Simulation summary

rev-vdW-DF2 run on the reaction Mo(CH2CHCH2)Cp(CO)2* → Mo(CH2CHCH2)(CO)2* + (Cp)* on Mo(110) precovered with 4.6 H per nm², 1.75 nm² cell (remark: this method missed its lab check on clean surfaces' barriers; DFT didn't follow the whole path; the clean surface's value is doubtful) finished: transition-state destabilisation relative to the clean surface, both energies referenced to the gas (positive = less stable) = 0.54 eV
optB88-vdW//rev-vdW-DF2 run on Langmuir–Hinshelwood step Rh(CH2CHCH2)3* + O* → Rh(CH2CHCH2)2* + CH2CHCH2O* on the (111) surface of Rh precovered with 10.2 O per nm², 1.57 nm² cell (remark: the same calculation in rev-vdW-DF2 missed its lab check on clean surfaces' barriers; only an estimate, as no saddle converged; the clean surface's cell may differ in width; the clean surface's value is doubtful; it binds differently on the clean surface) finished: transition-state destabilisation relative to the clean surface, both energies referenced to the gas (positive = less stable) = 1.59 eV
r2SCAN+rVV10//rev-vdW-DF2 run on SiH(CH3)3* → Si(CH3)3* + H* on Ru(0001) already carrying 11.8 × 10¹⁴ Si adatoms/cm², 1.02 nm² cell (remark: the same calculation in rev-vdW-DF2 missed its lab check on clean surfaces' barriers; the surface itself rearranges; counts from the reactant's rearranged layer; the clean surface's value is doubtful) finished: transition-state destabilisation relative to the clean surface, both energies referenced to the gas (positive = less stable) = 0.13 eV
optB88-vdW//rev-vdW-DF2 run on CH3C(O)O* → CH2C(O)O* + H* on Ir(111) already carrying 9.7 × 10¹⁴ O adatoms/cm², 1.03 nm² cell (remark: the same calculation in rev-vdW-DF2 missed its lab check on clean surfaces' barriers; the barrier may be too high, as the path starts above the reactants' lowest state; the layer rearranges into a higher form than its reference, and a lower one may exist; the search may have missed a lower arrangement of the layer) finished: transition-state destabilisation relative to the clean surface, both energies referenced to the gas (positive = less stable) = 1.34 eV
optB88-vdW//rev-vdW-DF2 run on MoSi2(112) surface reaction SiI4* → SiI3* + I* (tetragonal structure, Si-terminated slab, 7.3 at./nm² of preadsorbed Si), 1.24 nm² cell (remark: the same calculation in rev-vdW-DF2 missed its lab check on clean surfaces' barriers; the search may have missed a lower arrangement of the layer; the clean surface was searched harder than the layer; it binds differently on the clean surface; the clean surface's value is doubtful) finished: transition-state destabilisation relative to the clean surface, both energies referenced to the gas (positive = less stable) = 0.89 eV